Computed values

According to LAK on r2SCAN geometries, a Ga atom (neighbours O at 1.84, 1.85 and 1.86 Å; H at 1.62 Å; nearest metal Zn at 2.97 Å; 1.62 Å from the defect) at an O vacancy holding one H (charge 0; as H on metal; the missing O was bonded to 2 In and 1 Ga; nearest metals In at 1.9 Å, Ga at 2.0 Å, In at 2.2 Å, Zn at 3.9 Å and Zn at 3.9 Å) in amorphous InGaZnO4 with a low mass density of 5.53 g cm⁻³ (remark: a learned potential made the glass; this form is never the stable one in HSE06) has a s-like net spin within the atom's PAW radius of 0.009 electrons, a n_p↑ − n_p↓ within the atomic PAW sphere of 0.022 electrons and a l = 2 spin population in the atom's PAW augmentation sphere of 0.002 electrons.
According to LAK on r2SCAN geometries, a Ga atom (neighbours O at 1.81, 1.84, 1.85 and 1.87 Å; nearest metal Zn at 3.07 Å; 2.66 Å from the defect) at interstitial H (charge 0; as H on metal; nearest metals Ga at 1.7 Å, Ga at 2.7 Å, In at 2.9 Å, Ga at 3.0 Å and Ga at 3.1 Å) in amorphous mixed oxide of indium, gallium and zinc in the atomic proportions 1:2:1 (remark: a learned potential made the glass; this form is never the stable one in HSE06) has a s-like net spin within the atom's PAW radius of -0.002 electrons, a n_p↑ − n_p↓ within the atomic PAW sphere of -0.004 electrons and a l = 2 spin population in the atom's PAW augmentation sphere of 0.001 electrons.
According to DFT-r2SCAN, an O atom (neighbours Ga at 1.82 Å (which has 3 O), Ga at 1.88 Å (4 O), Zn at 2.03 Å (3 O); 2.59 Å from the defect) at an O vacancy (charge +1; the missing O was bonded to 2 Ga and 2 Zn; nearest metals Ga at 1.9 Å, Zn at 1.9 Å, Zn at 2.5 Å, Zn at 3.0 Å and Ga at 3.1 Å) in amorphous gallium-zinc oxide (1:1 Ga:Zn) (remark: a learned potential made the glass; this form is never the stable one in HSE06) has a s-like net spin within the atom's PAW radius of 0.010 electrons and a n_p↑ − n_p↓ within the atomic PAW sphere of 0.076 electrons.
At the LAK on r2SCAN geometries level, an O atom (neighbours Zn at 1.98 Å (which has 4 O), Zn at 1.99 Å (4 O), In at 2.12 Å (5 O), In at 2.20 Å (4 O); 2.84 Å from the defect) at an O vacancy (charge +1; the missing O was bonded to 4 In; nearest metals In at 1.9 Å, In at 2.2 Å, In at 2.3 Å, In at 2.4 Å and Ga at 3.4 Å) in amorphous mixed oxide of indium, gallium and zinc in the atomic proportions 3:1:2 (remark: a learned potential made the glass; it may ionize in a larger cell) shows a s-like net spin within the atom's PAW radius of 0.010 electrons and a n_p↑ − n_p↓ within the atomic PAW sphere of 0.088 electrons.
At the DFT-r2SCAN level, an O atom (neighbours Ga at 1.86 Å (which has 4 O), Ga at 1.92 Å (3 O), Ga at 1.92 Å (4 O); 2.67 Å from the defect) at an O vacancy (charge +1; the missing O was bonded to 1 In and 2 Ga; nearest metals In at 1.4 Å, Ga at 1.8 Å, Ga at 3.2 Å, Ga at 3.3 Å and Ga at 3.4 Å) in amorphous mixed oxide of indium, gallium and zinc in the atomic proportions 1:4:1 (remark: a learned potential made the glass; this form is never the stable one in HSE06) shows a s-like net spin within the atom's PAW radius of 0.006 electrons and a n_p↑ − n_p↓ within the atomic PAW sphere of 0.055 electrons.
At the LAK on r2SCAN geometries level, an In atom (neighbours O at 2.07, 2.11, 2.12, 2.18 and 2.19 Å; nearest metal In at 3.08 Å; 4.95 Å from the defect) at an O vacancy (charge +1; the missing O was bonded to 2 In and 2 Zn; nearest metals Zn at 2.2 Å, In at 2.2 Å, In at 2.3 Å, Zn at 2.5 Å and Zn at 3.5 Å) in amorphous In-Ga-Zn oxide (In:Ga:Zn = 2:1:1) (remark: a learned potential made the glass; it may ionize in a larger cell; this form is never the stable one in HSE06) shows a s-like net spin within the atom's PAW radius of 0.003 electrons, a n_p↑ − n_p↓ within the atomic PAW sphere of 0.001 electrons and a l = 2 spin population in the atom's PAW augmentation sphere of 0.000 electrons.
According to LAK on r2SCAN geometries, an In atom (neighbours O at 2.05, 2.06, 2.11, 2.19 and 2.27 Å; nearest metal Ga at 3.24 Å; 4.85 Å from the defect) at an O vacancy holding two H (charge +1; as H2; the missing O was bonded to 1 In and 2 Ga; nearest metals Ga at 1.9 Å, Ga at 2.2 Å, In at 2.4 Å, Ga at 3.3 Å and Ga at 3.6 Å) in amorphous indium-gallium oxide (1:5 In:Ga) (remark: a learned potential made the glass; this form is never the stable one in HSE06) has a s-like net spin within the atom's PAW radius of 0.005 electrons, a n_p↑ − n_p↓ within the atomic PAW sphere of 0.002 electrons and a l = 2 spin population in the atom's PAW augmentation sphere of 0.000 electrons.
At the LAK on r2SCAN geometries level, a Zn atom (neighbours O at 1.93, 1.96, 2.05 and 2.06 Å; H at 1.87 Å; nearest metal Zn at 2.77 Å; 1.87 Å from the defect) at interstitial H (charge 0; as H on metal; nearest metals Zn at 1.6 Å, Zn at 1.9 Å, In at 2.4 Å, Zn at 3.1 Å and Zn at 3.2 Å) in amorphous indium-zinc oxide (1:1 In:Zn) (remark: a learned potential made the glass; the structure isn't a minimum in HSE06; this form is never the stable one in HSE06) shows a s-like net spin within the atom's PAW radius of -0.006 electrons, a n_p↑ − n_p↓ within the atomic PAW sphere of -0.006 electrons and a l = 2 spin population in the atom's PAW augmentation sphere of 0.048 electrons.
At the DFT-r2SCAN level, an In atom (neighbours O at 2.14, 2.15, 2.18, 2.22 and 2.48 Å; nearest metal Zn at 2.90 Å; 5.97 Å from the defect) at an O vacancy holding one H (charge 0; as H on metal; the missing O was bonded to 3 In and 1 Zn; nearest metals Zn at 1.6 Å, In at 2.1 Å, In at 2.2 Å, In at 3.6 Å and In at 3.6 Å) in amorphous mixed oxide of indium, gallium and zinc in the atomic proportions 4:1:1 (remark: a learned potential made the glass; this form is never the stable one in HSE06) shows a s-like net spin within the atom's PAW radius of 0.016 electrons, a n_p↑ − n_p↓ within the atomic PAW sphere of 0.021 electrons and a l = 2 spin population in the atom's PAW augmentation sphere of 0.011 electrons.
At the HSE06 on r2SCAN geometries level, an In atom (neighbours O at 2.06, 2.11, 2.20 and 2.21 Å; nearest metal Zn at 3.02 Å; 1.96 Å from the defect) with the most spin in its sphere at an O vacancy (charge +1; the missing O was bonded to 1 In, 1 Ga and 2 Zn; nearest metals Ga at 1.9 Å, In at 2.0 Å, Zn at 2.0 Å, Zn at 2.8 Å and Zn at 2.9 Å) in amorphous mixed oxide of indium, gallium and zinc in the atomic proportions 5:1:6 (remark: a learned potential made the glass; it may ionize in a larger cell; this form is never the stable one in HSE06) shows a s-like net spin within the atom's PAW radius of 0.092 electrons, a n_p↑ − n_p↓ within the atomic PAW sphere of 0.079 electrons and a l = 2 spin population in the atom's PAW augmentation sphere of 0.010 electrons.
According to HSE06 on r2SCAN geometries, a Ga atom (neighbours O at 1.85, 1.85, 1.87 and 1.88 Å; nearest metal Ga at 3.09 Å; 4.12 Å from the defect) at an O vacancy (charge +1; the missing O was bonded to 3 Ga; nearest metals Ga at 1.8 Å, Ga at 2.1 Å, Ga at 3.0 Å, Ga at 3.2 Å and Ga at 3.3 Å) in amorphous Ga2O3 (a-Ga2O3) (remark: a learned potential made the glass; this form is never the stable one in HSE06) has a s-like net spin within the atom's PAW radius of 0.002 electrons, a n_p↑ − n_p↓ within the atomic PAW sphere of 0.002 electrons and a l = 2 spin population in the atom's PAW augmentation sphere of 0.000 electrons.
According to LAK on r2SCAN geometries, a Ga atom (neighbours O at 1.82, 1.94 and 1.98 Å; nearest metal Ga at 2.89 Å; 1.78 Å from the defect) with the most spin in its sphere at an O vacancy (charge +1; the missing O was bonded to 3 Ga; nearest metals Ga at 1.8 Å, Ga at 2.3 Å, Ga at 2.7 Å, Ga at 2.9 Å and Ga at 3.0 Å) in amorphous indium-gallium oxide (1:2 In:Ga) (remark: a learned potential made the glass; it may ionize in a larger cell; this form is never the stable one in HSE06) has a s-like net spin within the atom's PAW radius of 0.169 electrons, a n_p↑ − n_p↓ within the atomic PAW sphere of 0.111 electrons and a l = 2 spin population in the atom's PAW augmentation sphere of 0.000 electrons.
According to DFT-r2SCAN, a Ga atom (neighbours O at 1.87, 1.89, 1.89 and 1.96 Å; H at 1.74 Å; nearest metal Ga at 2.87 Å; 1.74 Å from the defect) at an O vacancy holding one H (charge 0; as H on metal; the missing O was bonded to 3 Ga; nearest metals Ga at 1.6 Å, Ga at 1.8 Å, Ga at 2.3 Å, Ga at 3.4 Å and Ga at 3.5 Å) in amorphous gallium-zinc oxide (5:1 Ga:Zn) (remark: a learned potential made the glass; this form is never the stable one in HSE06) has a s-like net spin within the atom's PAW radius of 0.011 electrons, a n_p↑ − n_p↓ within the atomic PAW sphere of 0.012 electrons and a l = 2 spin population in the atom's PAW augmentation sphere of 0.006 electrons.
According to HSE06 on r2SCAN geometries, a Ga atom (neighbours O at 1.80, 1.85, 1.85 and 1.88 Å; nearest metal In at 3.03 Å; 2.51 Å from the defect) at interstitial H (charge 0; as H on metal; nearest metals Zn at 1.6 Å, Ga at 2.5 Å, Zn at 2.8 Å, Ga at 3.0 Å and In at 3.2 Å) in amorphous In-Ga-Zn oxide (In:Ga:Zn = 1:3:2) (remark: a learned potential made the glass; the structure isn't a minimum in HSE06; this form is never the stable one in HSE06) has a s-like net spin within the atom's PAW radius of -0.001 electrons, a n_p↑ − n_p↓ within the atomic PAW sphere of -0.002 electrons and a l = 2 spin population in the atom's PAW augmentation sphere of 0.000 electrons.
According to LAK on r2SCAN geometries, an O atom (neighbours In at 2.03 Å (which has 4 O), In at 2.07 Å (5 O), In at 2.20 Å (6 O); 2.48 Å from the defect) at an O vacancy (charge +1; the missing O was bonded to 2 In and 1 Ga; nearest metals Ga at 1.8 Å, In at 2.1 Å, In at 2.7 Å, In at 2.9 Å and In at 3.7 Å) in amorphous indium-gallium oxide (3:1 In:Ga) (remark: a learned potential made the glass; this form is never the stable one in HSE06) has a s-like net spin within the atom's PAW radius of 0.003 electrons and a n_p↑ − n_p↓ within the atomic PAW sphere of 0.049 electrons.
According to LAK on r2SCAN geometries, an H atom (no metal; nearest O at 2.27 and 2.44 Å; H at 0.748 Å) at an O vacancy holding two H (charge +1; as H2; the missing O was bonded to 1 In, 2 Ga and 1 Zn; nearest metals Ga at 2.1 Å, Ga at 2.3 Å, In at 2.4 Å, Zn at 2.8 Å and Ga at 3.4 Å) in amorphous mixed oxide of indium, gallium and zinc in the atomic proportions 2:3:1 (remark: a learned potential made the glass; this form is never the stable one in HSE06) has a s-like net spin within the atom's PAW radius of 0.005 electrons.
At the DFT-r2SCAN level, an O atom (neighbours Ga at 1.95 Å (which has 5 O), Zn at 1.99 Å (3 O), Zn at 2.10 Å (6 O), Zn at 2.25 Å (5 O); 3.06 Å from the defect) at an O vacancy holding one H (charge 0; as H on metal; the missing O was bonded to 2 In and 2 Zn; nearest metals Zn at 1.9 Å, In at 2.1 Å, In at 2.3 Å, Zn at 2.4 Å and Ga at 2.7 Å) in amorphous mixed oxide of indium, gallium and zinc in the atomic proportions 2:1:2 (remark: a learned potential made the glass; it may ionize in a larger cell; this form is never the stable one in HSE06) shows a s-like net spin within the atom's PAW radius of 0.009 electrons and a n_p↑ − n_p↓ within the atomic PAW sphere of 0.085 electrons.
At the DFT-r2SCAN level, a Zn atom (neighbours O at 1.91, 1.98, 2.17 and 2.20 Å; nearest metal In at 2.79 Å; 2.19 Å from the defect) at an O vacancy (charge +1; the missing O was bonded to 1 In and 2 Zn; nearest metals Zn at 1.7 Å, Zn at 2.2 Å, In at 2.2 Å, Zn at 2.8 Å and In at 3.2 Å) in amorphous mixed oxide of indium, gallium and zinc in the atomic proportions 1:1:2 (remark: a learned potential made the glass; it may ionize in a larger cell; this form is never the stable one in HSE06) shows a s-like net spin within the atom's PAW radius of 0.006 electrons, a n_p↑ − n_p↓ within the atomic PAW sphere of 0.009 electrons and a l = 2 spin population in the atom's PAW augmentation sphere of 0.014 electrons.
At the HSE06 on r2SCAN geometries level, an In atom (neighbours O at 2.07, 2.08, 2.10, 2.15 and 2.19 Å; nearest metal Ga at 2.86 Å; 2.41 Å from the defect) at an O vacancy (charge +1; the missing O was bonded to 1 In and 3 Zn; nearest metals Zn at 1.7 Å, Zn at 1.7 Å, Zn at 1.9 Å, In at 2.4 Å and Ga at 3.6 Å) in amorphous mixed oxide of indium, gallium and zinc in the atomic proportions 1:1:4 (remark: a learned potential made the glass; this form is never the stable one in HSE06) shows a s-like net spin within the atom's PAW radius of -0.002 electrons, a n_p↑ − n_p↓ within the atomic PAW sphere of -0.001 electrons and a l = 2 spin population in the atom's PAW augmentation sphere of 0.002 electrons.
According to HSE06 on r2SCAN geometries, an In atom (neighbours O at 2.06, 2.11, 2.20, 2.23 and 2.43 Å; nearest metal Ga at 3.08 Å; 2.0 Å from the defect) at an O vacancy (charge +1; the missing O was bonded to 2 In and 1 Ga; nearest metals In at 1.9 Å, In at 2.0 Å, Ga at 2.3 Å, Ga at 3.6 Å and Ga at 3.6 Å) in amorphous indium-gallium oxide (1:1 In:Ga) (remark: a learned potential made the glass; this form is never the stable one in HSE06) has a s-like net spin within the atom's PAW radius of 0.036 electrons, a n_p↑ − n_p↓ within the atomic PAW sphere of 0.031 electrons and a l = 2 spin population in the atom's PAW augmentation sphere of 0.008 electrons.
According to LAK on r2SCAN geometries, an In atom (neighbours O at 2.08, 2.17, 2.20 and 2.21 Å; nearest metal In at 3.11 Å; 1.81 Å from the defect) with the most spin in its sphere at an O vacancy (charge +1; the missing O was bonded to 2 In and 2 Ga; nearest metals In at 1.8 Å, Ga at 2.0 Å, In at 2.3 Å, Ga at 2.8 Å and Ga at 3.4 Å) in amorphous indium-gallium oxide (2:1 In:Ga) (remark: a learned potential made the glass; it may ionize in a larger cell; this form is never the stable one in HSE06) has a s-like net spin within the atom's PAW radius of 0.101 electrons, a n_p↑ − n_p↓ within the atomic PAW sphere of 0.075 electrons and a l = 2 spin population in the atom's PAW augmentation sphere of 0.001 electrons.
According to HSE06 on r2SCAN geometries, an O atom (neighbours Ga at 1.84 Å (which has 3 O), Zn at 1.92 Å (4 O), Zn at 1.96 Å (4 O); 2.9 Å from the defect) at an O vacancy (charge +1; the missing O was bonded to 1 Ga and 2 Zn; nearest metals Ga at 1.8 Å, Zn at 1.9 Å, Zn at 2.6 Å, Zn at 2.8 Å and Zn at 2.9 Å) in amorphous Ga-Zn oxide (Ga:Zn = 1:5) (remark: a learned potential made the glass; this form is never the stable one in HSE06) has a s-like net spin within the atom's PAW radius of 0.006 electrons and a n_p↑ − n_p↓ within the atomic PAW sphere of 0.059 electrons.
According to DFT-r2SCAN, an In atom (neighbours O at 2.08, 2.09, 2.12, 2.16 and 2.17 Å; nearest metal In at 3.28 Å; 4.8 Å from the defect) at an O vacancy (charge +1; the missing O was bonded to 3 In; nearest metals In at 2.1 Å, In at 2.4 Å, In at 3.2 Å, In at 3.3 Å and Ga at 3.5 Å) in amorphous In-Ga-Zn oxide (In:Ga:Zn = 3:2:1) (remark: a learned potential made the glass; it may ionize in a larger cell; this form is never the stable one in HSE06) has a s-like net spin within the atom's PAW radius of 0.009 electrons, a n_p↑ − n_p↓ within the atomic PAW sphere of 0.003 electrons and a l = 2 spin population in the atom's PAW augmentation sphere of 0.001 electrons.
At the LAK on r2SCAN geometries level, an O atom (neighbours Ga at 1.83 Å (which has 3 O), Zn at 1.92 Å (4 O), Zn at 1.97 Å (4 O); 3.63 Å from the defect) at an O vacancy holding one H (charge 0; as H on metal; the missing O was bonded to 1 Ga and 3 Zn; nearest metals Ga at 2.0 Å, Zn at 2.0 Å, Zn at 2.3 Å, Zn at 2.6 Å and Ga at 3.5 Å) in amorphous Ga-Zn oxide (Ga:Zn = 1:2) (remark: a learned potential made the glass; this form is never the stable one in HSE06) shows a s-like net spin within the atom's PAW radius of 0.008 electrons and a n_p↑ − n_p↓ within the atomic PAW sphere of 0.068 electrons.
According to DFT-r2SCAN, a Zn atom (neighbours O at 1.95, 1.98 and 2.04 Å; nearest metal Zn at 2.81 Å; 1.84 Å from the defect) with the most spin in its sphere at an O vacancy (charge +1; the missing O was bonded to 2 In and 2 Zn; nearest metals Zn at 1.8 Å, In at 2.1 Å, Zn at 2.2 Å, In at 2.9 Å and Zn at 3.0 Å) in amorphous In-Zn oxide (In:Zn = 1:3) (remark: a learned potential made the glass; it may ionize in a larger cell; this form is never the stable one in HSE06) has a s-like net spin within the atom's PAW radius of 0.064 electrons, a n_p↑ − n_p↓ within the atomic PAW sphere of 0.050 electrons and a l = 2 spin population in the atom's PAW augmentation sphere of -0.003 electrons.
At the DFT-r2SCAN level, a Zn atom (neighbours O at 1.90, 1.95, 2.05 and 2.07 Å; nearest metal Zn at 2.83 Å; 4.55 Å from the defect) at an O vacancy (charge +1; the missing O was bonded to 1 In, 2 Ga and 1 Zn; nearest metals Ga at 1.7 Å, Zn at 2.2 Å, In at 2.6 Å, Ga at 2.8 Å and Ga at 3.1 Å) in amorphous mixed oxide of indium, gallium and zinc in the atomic proportions 1:3:6 (remark: a learned potential made the glass; this form is never the stable one in HSE06) shows a s-like net spin within the atom's PAW radius of 0.004 electrons, a n_p↑ − n_p↓ within the atomic PAW sphere of 0.002 electrons and a l = 2 spin population in the atom's PAW augmentation sphere of 0.001 electrons.
At the HSE06 on r2SCAN geometries level, an O atom (neighbours Zn at 1.93 Å (which has 4 O), In at 2.04 Å (4 O), In at 2.21 Å (5 O), In at 2.30 Å (5 O); 2.46 Å from the defect) at an O vacancy (charge +1; the missing O was bonded to 2 In and 1 Ga; nearest metals In at 1.7 Å, Ga at 2.0 Å, In at 2.3 Å, In at 3.0 Å and In at 3.4 Å) in amorphous mixed oxide of indium, gallium and zinc in the atomic proportions 3:1:1 (remark: a learned potential made the glass; it may ionize in a larger cell; this form is never the stable one in HSE06) shows a s-like net spin within the atom's PAW radius of 0.010 electrons and a n_p↑ − n_p↓ within the atomic PAW sphere of 0.093 electrons.
At the HSE06 on r2SCAN geometries level, an O atom (neighbours Ga at 1.81 Å (which has 4 O), Zn at 1.94 Å (4 O), In at 2.27 Å (5 O); 2.98 Å from the defect) at an O vacancy (charge +1; the missing O was bonded to 4 In; nearest metals In at 2.0 Å, In at 2.0 Å, In at 2.3 Å, In at 3.6 Å and In at 3.7 Å) in amorphous In-Ga-Zn oxide (In:Ga:Zn = 5:1:3) (remark: a learned potential made the glass; it may ionize in a larger cell; this form is never the stable one in HSE06) shows a s-like net spin within the atom's PAW radius of 0.006 electrons and a n_p↑ − n_p↓ within the atomic PAW sphere of 0.042 electrons.
According to HSE06 on r2SCAN geometries, an In atom (neighbours O at 2.11, 2.12, 2.17, 2.20 and 2.26 Å; nearest metal In at 3.10 Å; 5.67 Å from the defect) at an O vacancy (charge +1; the missing O was bonded to 3 In; nearest metals In at 1.9 Å, In at 2.2 Å, In at 2.9 Å, Zn at 3.1 Å and Zn at 3.2 Å) in amorphous indium-zinc oxide (1:5 In:Zn) (remark: a learned potential made the glass; it may ionize in a larger cell; this form is never the stable one in HSE06) has a s-like net spin within the atom's PAW radius of 0.001 electrons, a n_p↑ − n_p↓ within the atomic PAW sphere of 0.000 electrons and a l = 2 spin population in the atom's PAW augmentation sphere of 0.000 electrons.
At the LAK on r2SCAN geometries level, an In atom (neighbours O at 2.05, 2.07, 2.16, 2.17 and 2.22 Å; nearest metal Zn at 2.91 Å; 4.12 Å from the defect) at interstitial H (charge 0; as H on metal; nearest metals Zn at 1.7 Å, In at 2.1 Å, In at 3.0 Å, In at 3.1 Å and In at 3.2 Å) in amorphous In-Zn oxide (In:Zn = 5:1) (remark: a learned potential made the glass; the structure isn't a minimum in HSE06; this form is never the stable one in HSE06) shows a s-like net spin within the atom's PAW radius of -0.002 electrons, a n_p↑ − n_p↓ within the atomic PAW sphere of 0.000 electrons and a l = 2 spin population in the atom's PAW augmentation sphere of 0.000 electrons.